First-principles data

Task: estimate the PET-OMat-S (machine-learned potential) result for a neutral Au-on-Ni antisite in NiAu2Zn (P4/mmm, #123) (pure-element reservoirs, 32-atom supercell).
Answer: E_form 0.06 eV

Task: estimate the r2SCAN+SOC result for a neutral H interstitial in Ir2RhGa4 (I4/mmm, #139) (pure-element reservoirs, 28-atom supercell) (remark: doubtful: it includes the strain energy of another functional's geometry).
Answer: E_form 0.56 eV

Task: estimate the DFT-r2SCAN result for a neutral W monovacancy (site 1 of 2) in Cr2TiW2N5 (P3m1, #156) (pure-element reservoirs, 40-atom supercell) (remark: doubtful: the cells may be in different spin or electronic states, so their differences needn't come from the stated change).
Answer: E_form 0.11 eV

Task: estimate the DFT-HSE06 result for a neutral Se monovacancy in spinel mercury chromium selenide (pure-element reservoirs, 28-atom supercell) (remark: doubtful: it includes the strain energy of another functional's geometry).
Answer: E_form 2.13 eV

Q: What does DFT-HSE06 give for a neutral Pt monovacancy in Ra2ScPtO6 (Fm-3m, #225) (pure-element reservoirs, 40-atom supercell) (remark: doubtful: it includes the strain energy of another functional's geometry)?
A: The E_form is 10.75 eV.

Task: estimate the r2SCAN+D3(BJ) result for a neutral Te-on-Nb antisite in ZrNbTe4 (C2/m, #12) (pure-element reservoirs, 36-atom supercell).
Answer: E_form 2.23 eV

Task: estimate the r2SCAN+rVV10 result for a neutral As-on-Al antisite (next to 2 As and 2 Sb) in InAl3As3Sb (C2, #5) (pure-element reservoirs, 48-atom supercell) (remark: doubtful: it includes the strain energy of another functional's geometry).
Answer: E_form 2.20 eV

Q: What does PET-OMat-S (machine-learned potential) give for a neutral Mo-on-W antisite (site 1 of 3) in W7Mo (R-3m, #166) (W-rich case, periodic cell with 32 atoms)?
A: The E_form is 0.02 eV.

Q: What does DFT-PBEsol give for a neutral Cu monovacancy in Ba3RuCu2O9 (P-3m1, #164) (pure-element reservoirs, 30-atom supercell) (remark: doubtful)?
A: The E_form is 2.79 eV.

Task: estimate the PBEsol+D3 result for a neutral Cs interstitial in CsKMg2Sb2 (P4mm) (24-atom cell, from the pure elements).
Answer: E_form 1.74 eV

Task: estimate the DFT-PBEsol result for a neutral S vacancy (next to 4 Sc) in Sc5CuS8 (F-43m) (28-atom cell, from the pure elements).
Answer: E_form 4.29 eV

Task: estimate the DFT-r2SCAN result for a neutral In monovacancy (next to 2 As and 2 Sb) in In3Al3As4Sb2 (C222, #21) (pure-element reservoirs, 24-atom supercell) (remark: doubtful: it includes the strain energy of another functional's geometry).
Answer: E_form 3.30 eV

Q: What does DFT-r2SCAN give for a neutral Sc-on-Ag antisite (site 2 of 2) in Sc3PdAg3O8 (C2/m, #12) (pure-element reservoirs, 30-atom supercell)?
A: The E_form is -5.65 eV.

Q: What does DFT-r2SCAN give for a neutral Ga-on-Sb antisite in Y6GaSb2 (P31m, #157) (pure-element reservoirs, 27-atom supercell)?
A: The E_form is 1.46 eV.

Task: estimate the DFT-r2SCAN result for a neutral O monovacancy (next to 2 Mg and 2 Zn) in MgCdZn2O4 (Pmm2, #25) (pure-element reservoirs, 32-atom supercell).
Answer: E_form 5.14 eV

Q: What does DFT-HSE06 give for a neutral Ag monovacancy in Ni4AgIn (F-43m, #216) (pure-element reservoirs, 24-atom supercell) (remark: not the ground state; doubtful: it includes the strain energy of another functional's geometry)?
A: The E_form is 1.15 eV.

Task: estimate the DFT-PBEsol result for a neutral Pd monovacancy (site 1 of 5) in CrPd14Ga (P4/mmm, #123) (pure-element reservoirs, 32-atom supercell).
Answer: E_form 1.48 eV

Task: estimate the SevenNet-l3i5 (machine-learned potential) result for a neutral Fe self-interstitial in ThFe2Si2 (I4/mmm, #139) (pure-element reservoirs, 25-atom supercell).
Answer: E_form 1.79 eV

Q: What does BLYP give for a neutral O monovacancy in Ir2HgO6 (P-31m, #162) (pure-element reservoirs, 27-atom supercell) (remark: doubtful: it includes the strain energy of another functional's geometry)?
A: The E_form is 1.90 eV.

Task: estimate the MACE-MPA-0 (machine-learned potential) result for a neutral Al-on-Ga antisite in GaAl5Sb6 (Pmm2, #25) (pure-element reservoirs, 48-atom supercell).
Answer: E_form 0.00 eV

Q: What does DFT-r2SCAN give for a neutral Ag-on-Mg antisite (site 2 of 2) in Mg3AgIn12 (P4/mmm, #123) (pure-element reservoirs, 32-atom supercell)?
A: The E_form is 0.47 eV.

Task: estimate the DFT-PBEsol result for a neutral O self-interstitial in Ba8IrO2 (P-1, #2) (pure-element reservoirs, 33-atom supercell).
Answer: E_form -4.77 eV

Q: What does r2SCAN+SOC give for a neutral W vacancy in WMo5Al2 (P-4m2) (32-atom cell, from the pure elements)?
A: The E_form is 3.38 eV.

Q: What does DFT-r2SCAN give for a neutral Fe vacancy (site 2 of 3) in HfTaFe4 (P-3m1) (36-atom cell, from the pure elements)?
A: The E_form is 2.17 eV.